Computed values

compound  symmetry  case  method  remark  result  measured
Ni$_{4}$Pd$_{3}$IrSi$_{8}$  Cm, #8  neutral H at an interstitial site (H$_\text{i}$), 32-atom cell  r²SCAN  -  maximum host-atom displacement 0.161 angstrom  -
(101)-oriented CuAu surface  I4$_{1}$/amd, #141  10.3 Å film  HSEsol+SOC  -  mean density of states in a window of roughly ±0.2 eV centred on E$_{F}$ 0.240 states/eV per atom  -
(010)-oriented NbFeSr$_{2}$O$_{6}$ surface  P2$_{1}$/c, #14  11.1 Å film  GGA-PBEsol  not the ground state; doubtful: the gap is so narrow that the bands may be crossed or inverted  theoretical E$_{gap}$ 0.1 eV  bulk NbFeSr2O6 (cubic double perovskite, Fm-3m): band gap 2.06 eV
(100)-oriented CrCoAs$_{2}$ surface  Pmn2$_{1}$, #31  3.5 Å film  r2SCAN+rVV10  -  WF 5.2 eV  -
RhRuBaP$_{2}$  I$\bar{4}$m2, #119  neutral P-site vacancy (VP), 25-atom cell, from the pure elements  PET-OMAD-S (machine-learned potential)  -  E$_{f}$ 3.4 eV  -
(100)-oriented Ag$_{3}$BrI$_{2}$ surface  Imm2, #44  11.3 Å film  HSEsol  doubtful: it includes the strain energy of another functional's geometry  surface energy γ 0.1 J/m²  -
Pd$_{2}$Si  P31m, #157  -  MVS  -  mean density of states in a window of roughly ±0.4 eV centred on E$_{F}$ 0.202 states/eV per atom  -
MnS2  R-3m  sheet, 2 layers  LDA  -  total magnetic moment per atom 0.8 μB/atom  -
Mg2Sn2GeO8  C2  -  HSE06  doubtful  orientationally averaged effective hole mass (harmonic average) 2.616 m0  -
(11$\bar{2}$0)-oriented CuNi$_{2}$Ru surface  R3m, #160  7.7 Å film  HSE06  -  WF 4.0 eV  -
TaNiSi  P-62m  (10-10) surface, 5.3 Å film  HSE06  -  WF 3.9 eV  -
PbPdTi  F$\bar{4}$3m, #216  Al incorporated on the Pb sublattice (AlPb), 1 in 8  r²SCAN  -  ΔE$_{sub}$ -0.3 eV  -
Ag$_{2}$Pt$_{7}$  P$\bar{3}$1m, #162  Pd incorporated on the Pt sublattice (PdPt) (next to 6 Ag and 6 Pt), 1 in 21  GGA-PBEsol  -  mean density of states in a window of roughly ±0.4 eV centred on E$_{F}$ 1.105 states/eV per atom  -
(101)-oriented Cu$_{2}$PS$_{4}$ surface  I$\bar{4}$2m, #121  13.8 Å film  PBEsol+D3(BJ)  doubtful: it includes the strain energy of another functional's geometry  surface energy γ 0.6 J/m²  -
Ti2Fe  I4/mmm  (110) surface, 10.4 Å film  rMS-RPBEl  -  mean density of states in a window of roughly ±0.2 eV centred on E$_{F}$ 0.885 states/eV per atom  -
(100)-oriented TaZn$_{2}$N$_{3}$ surface  Cmc2$_{1}$, #36  4.9 Å film  r²SCAN  -  electron affinity 3.2 eV  -
Fe3Co4  I4/mmm  (001) surface, 9.8 Å film  r²SCAN  -  WF 4.0 eV  -
Ba$_{4}$AsSe$_{2}$  Cmcm, #63  -  GGA-PBEsol  -  bulk modulus K 32 GPa  -
TaWMo2N4  P-3m1  neutral Ta vacancy, 32-atom cell, from the pure elements  GGA-PBEsol  -  E$_{f}$ 1.0 eV  -
MnNiSn4  I422  -  MACE-MPA-0 (machine-learned potential)  -  volume per atom 20 Å³/atom  -
V7Co  Im-3m  Mo substituting for V (next to 8 V), 1 in 28  HSE06  doubtful: it includes the strain energy of another functional's geometry  ΔE$_{sub}$ -0.3 eV  -
GeGaSbSe  P3m1, #156  two-dimensional (2D) nanosheet, 2 layers  MS1  doubtful  electron affinity 4.2 eV  -
Ta5VMo4  P4/mmm  -  GGA-PBEsol  -  elastic stiffness coefficient c$_{33}$ 374.8 GPa; elastic stiffness coefficient c$_{44}$ 62.32 GPa; isotropic Poisson ratio (VRH) 0.348; polycrystalline longitudinal sound velocity 4.984 km s⁻¹; polycrystalline transverse sound velocity 2.406 km s⁻¹; Θ$_{D}$ (elastic) 318.7 K  -
Ag$_{2}$YSi$_{2}$  I4/mmm, #139  neutral Si-on-Ag antisite (SiAg), 25-atom cell  MS-PBEl  -  mean density of states in a window of roughly ±0.4 eV centred on E$_{F}$ 0.284 states/eV per atom  -
(100)-oriented RhCaAsF surface  P4/nmm, #129  10.0 Å film  r²SCAN  -  mean density of states in a window of roughly ±0.2 eV centred on E$_{F}$ 0.209 states/eV per atom  -
NbGeTe4  Cmc21  sheet, 1 layer  r2SCAN+D3(BJ)  -  cleavage energy E$_{cl}$ 0.4 J/m²  -
(100)-oriented AgNaN$_{2}$O$_{4}$ surface  Fdd2, #43  9.6 Å film  GGA-PBEsol  -  average nearest-neighbor distance ⟨d$_{NN}$⟩ 1.507 angstrom; separation of the film's two opposite outermost atomic planes 8.481 angstrom; minimum nearest-neighbour distance 1.244 angstrom  -
Mo$_{6}$WTa$_{5}$  Immm, #71  neutral Mo-site vacancy (VMo) (next to 7 Ta and 1 W), 24-atom cell  r²SCAN  -  average outward relaxation of the first-neighbor shell around the defect -0.039 angstrom; maximum host-atom displacement 0.059 angstrom  -
Zn$_{2}$AgPt$_{2}$  -  slab cut parallel to the (100) plane, about 7 Å thick (on the ordered crystal's own axes), with Rh for the outermost Pt  HSE06  -  theoretical E$_{gap}$ 0.0 eV  -
SrIn8  I4/mmm  neutral Sr interstitial, 27-atom cell  LDA (VWN)  doubtful: the cells may differ in a second way, such as a distortion that only some of them made, so their differences needn't come from the stated change  mean density of states in a window of roughly ±0.4 eV centred on E$_{F}$ 0.448 states/eV per atom  -
Pt$_{7}$Co  Fm$\bar{3}$m, #225  Mn incorporated on the Co sublattice (MnCo), 1 in 4  r²SCAN  doubtful  mean density of states in a window of roughly ±0.4 eV centred on E$_{F}$ 0.956 states/eV per atom; near-E$_{F}$ spin polarization -11.73 %; net spin magnetization integrated over the cell 18.33 μB  -
RbBiF6  R-3  neutral F vacancy, 24-atom cell, from the pure elements  GGA-PBEsol  -  E$_{f}$ 2.3 eV  -